Simulation summary

crystal  symmetry  case  theory  remark  surface energy [J/m²]
Ga2AlAsSb2  Imm2  (100) surface, 8.6 Å film  PBE+D3(BJ)  doubtful: it includes the strain energy of another functional's geometry  0.73
NbTiO4  I-4m2  (100) face, 7.8 Å film  BLYP  doubtful: it includes the strain energy of another functional's geometry  0.53